[PBEsol] cubic FeCo3 [Pm-3m]: electronic density of states near the Fermi level (within about 0.2 eV) = 1.112 states/eV per atom, mean Fermi velocity ⟨v_F⟩ = 2.917 10⁵ m/s, spin polarization near the Fermi level = -54.14 %, largest local spin magnetic moment μ_spin = 2.484 μ_B